Calculated properties

KCu2H3Se2O10 (C2/m)
functional: DFT-r2SCAN
electron DOS effective mass: 6.5 m_e
conduction band effective density of states Nc at 300 K: 4.2e+20 cm⁻³
energy separation to the next conduction band of the same spin: 0.21 eV
energy offset to the CBM of the other spin channel: 1.82 eV
hole effective mass: 4.2 m_e
effective hole mass for density of states calculations: 4.1 m_e

intermetallic FeRuAl₂ (P4/mmm, No. 123)
functional: DFT-r2SCAN
unscreened plasma frequency: 3.25 eV
square root of the mean-square Fermi velocity: 3.48 ×10⁵ m/s
ρ0λ product: 18.2 ×10⁻¹⁶ Ω m²
minimum plasma frequency: 2.97 eV
maximum plasma frequency: 3.76 eV
resistivity–mean free path product along the best axis: 12.6 ×10⁻¹⁶ Ω m²

C₂₄H₂₆N₆O₄ (P1̄, No. 2)
functional: r2SCAN+rVV10 shifted to the HSE06 gap
long-wavelength index of refraction: 1.76
electronic contribution to the dielectric constant: 3.11
index of refraction at 589 nm: 1.81
Δn(λ → ∞): 0.148
refractive-index anisotropy at 589 nm: 0.152
Vd: 23

intermetallic BaPd₂In₅ (Immm, No. 71)
functional: DFT-r2SCAN
principal EFG component Vzz at the Ba site: 8.05 ×10²¹ V/m²
quadrupole asymmetry parameter for barium: 0.13
magnitude of the Ba quadrupole coupling constant: 46.0 MHz
highest-frequency Ba NQR line: 23.0 MHz
principal EFG component Vzz at the Pd site: 0.76 ×10²¹ V/m²
quadrupole asymmetry parameter for palladium: 0.06